compound  symmetry  method  remark  result
monoclinic Cu2SiS3  -  r²SCAN  signs depend on the cell's orientation  d11 coefficient 1.2 pC/N; d12 coefficient -0.6 pC/N; d13 coefficient -0.4 pC/N; d15 coefficient -0.8 pC/N; d24 coefficient -1.1 pC/N; d26 coefficient -1.6 pC/N
Cu2MgSiSe4  I-42m  r²SCAN  signs depend on the cell's orientation  d14 coefficient -2.7 pC/N; d36 coefficient -4.5 pC/N
Gd3Lu5O12  P1  r2SCAN and HSE06  signs depend on the cell's orientation  d31 coefficient 0.1 pC/N; d32 coefficient -0.1 pC/N; d33 coefficient 0.1 pC/N; d34 coefficient 0.5 pC/N; d35 coefficient 0.3 pC/N; d36 coefficient 0.2 pC/N
Ca(OH)Cl  P6_3mc  r²SCAN  signs depend on the cell's orientation  d15 coefficient -8.9 pC/N; d31 coefficient 7.3 pC/N; d33 coefficient -22.9 pC/N
CaLaCrTaO6  Pc  r2SCAN+U and HSE06  signs depend on the cell's orientation  d31 coefficient 0.4 pC/N; d32 coefficient 1.0 pC/N; d33 coefficient -3.1 pC/N; d35 coefficient -0.4 pC/N
NaZnSiO3(OH)  P2_12_12_1  r²SCAN  signs depend on the cell's orientation  d14 coefficient 2.0 pC/N; d25 coefficient 6.3 pC/N; d36 coefficient 1.7 pC/N
Al4SnO7  Pmn21  r²SCAN  signs depend on the cell's orientation  d15 coefficient -4.4 pC/N; d24 coefficient -6.8 pC/N; d31 coefficient -0.5 pC/N; d32 coefficient 0.2 pC/N; d33 coefficient -11.2 pC/N
CdZnTeSe  I2_12_12_1  r2SCAN+rVV10 and r2SCAN  signs depend on the cell's orientation  d14 coefficient -3.4 pC/N; d25 coefficient -3.3 pC/N; d36 coefficient -2.6 pC/N
Pr3Si2O7Cl3  P2_1  r²SCAN  signs depend on the cell's orientation  d34 coefficient -7.3 pC/N; d36 coefficient -3.1 pC/N
TeSe2  P1  r2SCAN+rVV10 and r2SCAN  signs depend on the cell's orientation  d11 coefficient 80.7 pC/N; d12 coefficient 11.3 pC/N; d13 coefficient -94.2 pC/N; d14 coefficient 57.8 pC/N; d15 coefficient -4.0 pC/N; d16 coefficient -0.7 pC/N
Ta2FePtSn2  I-42d  r²SCAN  signs depend on the cell's orientation  d14 coefficient 14.1 pC/N; d36 coefficient 20.2 pC/N
AuAsTe  Pca2_1  r2SCAN+rVV10 and r2SCAN  signs depend on the cell's orientation  d15 coefficient 1.8 pC/N; d24 coefficient 5.0 pC/N; d31 coefficient -3.9 pC/N; d32 coefficient 0.5 pC/N; d33 coefficient 2.2 pC/N